Calculated properties

## PbCaNb₂O₆ (space group P4/mmm)
DFT-PBEsol results
density of states within about 0.2 eV of the Fermi level: 0.308 states/eV per atom

## TaNb4N5 (space group R-3m), at 12 GPa
DFT-PBE results
change in volume: -3.503 %

## β-diantimony tetroxide
DFT-PBEsol results
elastic Debye temperature: 434.3 K

## ordered CdS₀.₇₅Se₀.₂₅ (space group P3m1)
DFT-PBE results
remark: doubtful
static dielectric constant: 10.5